{"compound": "hydroxylated α-cristobalite SiO2(101) (single silanols, 4.9 OH/nm²)", "system": "band of the skeletal bend at CH bonded to two C and Hf (mixed with the skeletal bend at C bonded to three C and Hf; Hf-C stretch of C bonded to three C and Hf; the 3rd highest in wavenumber of 3 such; 2 modes per cell) at the reacting site after the step O-H* + Hf(MeCp)2Me(OMe) → O-Hf(MeCp)2Me* + MeOH, in-plane cell area of 1.6 nm²", "method": "r²SCAN+rVV10", "remark": "the product may have lower forms", "share of the named motion in the band [%]": 27}
{"compound": "(0001) surface of β-Si3N4 bearing 6.0 NH2 and 6.0 NH per square nanometer", "system": "band of the rock of CH3 bonded to N (the higher in wavenumber of 2 such; 3 modes per cell) at the reacting site after the step N-H* + Hf(NMe2)4 → N-Hf(NMe2)3* + HNMe2, in-plane cell area of 1.5 nm²", "method": "r²SCAN+rVV10", "remark": "the product may have lower forms", "share of the named motion in the band [%]": 70}
{"compound": "clean Ru(0001)", "system": "band of the bend of CH bonded to two C and Ru (mixed with the C-C stretch of CH bonded to two C and Ru; the 4th highest in wavenumber of 6 such; 2 modes per cell) at the reacting site after the step RuCp2 → C10H9Ru* + H* (RuCp2 dissociates at a C-H bond of a ring), in-plane cell area of 1.0 nm²", "method": "r²SCAN+rVV10", "remark": "the product may have lower forms", "share of the named motion in the band [%]": 54}
{"compound": "clean, 2×1-reconstructed (001) face of silicon", "system": "band of the wag of SiH2 bonded to C and Ge (mixed with the rock of CH3 bonded to Si; Si-C stretch of CH3 bonded to Si; one mode per cell) at the reacting site after the step SiH3CH3(g) → SiH2CH3* + H* (at neighbouring atoms of two dimers in one row (bare Si and bare Ge)), in-plane cell area of 2.4 nm²", "method": "r²SCAN+rVV10", "remark": "the product may have lower forms", "share of the named motion in the band [%]": 42}
{"compound": "hydroxylated monoclinic HfO2(-111), with 2.3 terminal OH and 2.3 bridging OH per nm²", "system": "band of the skeletal bend at CH bonded to two C and Ru (mixed with the antisymmetric Ru-C stretch of CH bonded to two C and Ru; one mode per cell) at the reacting site after the step O-H* + Ru(EtCp)(dmpd) → O-Ru(EtCp)* + Hdmpd (dmpd = 2,4-dimethylpentadienyl), 1.3 nm² cell", "method": "r²SCAN+rVV10", "remark": "the product may have lower forms", "share of the named motion in the band [%]": 50}
{"compound": "amorphous InGaZnO4 with 6.9 OH per nm²", "system": "band of the bend of OH bonded to two Zn (mixed with the bend of OH bonded to Ga and In; the lower in wavenumber of 2 such; one mode per cell) at the reacting site after the step O-SiH2(NEt2)* + H2O → O-SiH2(OH)* + HNEt2 (earlier: SiH2(NEt2)2 binds at O-H and loses NEt2 as HNEt2), 1.2 nm² cell", "method": "r²SCAN+rVV10", "remark": "one small patch, and a learned potential made the glass; the product may have lower forms", "share of the named motion in the band [%]": 71}
{"compound": "amorphous Al2O3 surface with 7.2 OH groups per nm²", "system": "band of the Al-O stretch of OH bonded to Al (mixed with the motion of the slab's own bonds; bend of OH bonded to Al; the lower in wavenumber of 2 such; one mode per cell) at the reacting site before the step O-H* + HfCl4 → O-HfCl3* + HCl, in-plane cell area of 1.1 nm²", "method": "r²SCAN+rVV10", "remark": "one small patch, and a learned potential made the glass; other bonds also changed, which the equation doesn't show; less sure, as it couples to atoms that were held", "share of the named motion in the band [%]": 38}